Simulation summary

crystal	symmetry	functional	result	observed
Suzuki-type Li6MgBr8	Fm-3m	a fit to the RPA's screening (on r2SCAN's bands)	range-separation parameter μ 1.20 Å⁻¹	-
Na4SiO4	P-1, No. 2	r2SCAN	D_calc 2.69 g/cc; ΔE vs. competing phases -71 meV/atom; cohesive energy of the solid 4.54 eV per atom	density 2.5 g/cm³
W4TbC4	I4/m, No. 87	r2SCAN	D_calc 13.86 g/cc; ΔE vs. competing phases 75 meV/atom; total density of states (TDOS) at EF 0.43 per eV per atom	-
SrSb2S4	R-3m, No. 166	HSE06	calculated direct gap Eg^dir 1.42 eV	-
AgInTe2	I-42d	r2SCAN	formation energy per atom -0.38 eV per atom	formation enthalpy -123 kJ/mol, or -0.3187 eV/atom
Na3Sr3GaP4	P63mc	r2SCAN, static, by perturbation theory	static Kurtz–Perry coefficient dKP 13.41 pm/V; max. static d_eff (all polarizations parallel) 21.28 pm/V	-
Ga3IrLi2	P-3m1, No. 164	r2SCAN	magnetic moment per atom 0.00 μ_B/atom	-
GaInS3	R3m, No. 160	r2SCAN+rVV10	electron effective mass for density of states calculations 0.21 m_0; m*e along the lightest axis 0.18 m_0; m*e along the heaviest axis 0.33 m_0; energy separation to the next conduction band at the CBM 2.18 eV; hole density-of-states effective mass 7.31 m_0; mh* along the lightest direction 1.15 m_0	-